Calculated properties

According to TASK, Na₂TcFCl₅ [I4mm, No. 107] has a DOS within ~0.2 eV of EF of 1.005 states/eV per atom.
At the GGA-PBEsol level, Fe₂PtMnNi₄ [P4/mmm, No. 123] shows a DOS within ~0.2 eV of EF of 1.013 states/eV per atom, a spin polarization near the Fermi level of -10.16 %, a largest local spin magnetic moment μ_spin of 2.912 μB, an orbital magnetic moment of the most magnetic element of 0.005 μB, a modulus of rigidity (Hill average) of 96.06 GPa and a Young's modulus (Voigt–Reuss–Hill average) of 248.7 GPa.
At the GGA-PBEsol level, MoPdSi [Pnma, No. 62] shows a DOS within ~0.4 eV of EF of 0.733 states/eV per atom, a modulus of rigidity (Hill average) of 80.38 GPa, a Young's modulus (Voigt–Reuss–Hill average) of 216.2 GPa, a νH of 0.345, a longitudinal sound speed in the polycrystalline material of 6.113 km/s and a transverse sound velocity vt of the polycrystalline aggregate of 2.976 km/s.
According to PET-MAD-S 1.6 (machine-learned potential), Sr₃Hg₂P₄ [C2/m, No. 12] (in the unit cell of Sr₃Zn₂P₄) has a modulus of rigidity (Hill average) of 36.55 GPa, a Young's modulus (Voigt–Reuss–Hill average) of 93.52 GPa, a νH of 0.279, a longitudinal sound speed in the polycrystalline material of 4.329 km/s, a transverse sound velocity vt of the polycrystalline aggregate of 2.396 km/s and an elastic Debye temperature θD of 280.1 K.